{"compound": "InB3N4", "space_group": "P-43m", "method": "DFT (LDA)", "remark": "doubtful", "hole mass (harmonic mean over directions) [m_e]": 1.074}